First-principles data

With r2SCAN meta-GGA, we obtain for Ni3YP3(107) in No. 139 (without spin polarization) a work function of 4.2 eV.